With r²SCAN, we obtain for Y₂ZnS (No. 63) an absorption of a small sphere in water (400 to 700 nm) of 37 μm²/μm³ and an absorption of a small sphere in water (700 to 1350 nm) of 6.0 μm²/μm³.